compound & symmetry & system & method & remark & result & experimental value \\
\hline
indium gallium aluminum nitride InGa$_6$AlN$_8$ & P3m1, trigonal & neutral vacancy on the Ga sublattice (VGa) (site 1 of 6), supercell size: 48 atoms, reference: pure elements & PET-OMat-S (machine-learned potential) & - & formation energy 7.0 eV & - \\
LaIrGe & P63/mmc & - & HSE06 & - & theoretical band gap 0.0 eV & LaIrGe (tI12 (LaPtSi), I41md): band gap 0 eV (a metal, no gap) \\
rubidium uranium gold selenide RbUAuSe$_3$ & Cmcm, orthorhombic & (110) face, 7.9 Å slab & GGA-PBEsol & - & density of states within about 0.2 eV of the Fermi level 0.947 states/eV per atom; spin polarisation near the Fermi level 100 %; largest spin moment on one atom 1.865 μB & - \\
Mn2ZrWO8 & Cmmm & (010) surface, 3.5 Å film & r2SCAN+rVV10 & not the ground state & electron affinity 6.0 eV & - \\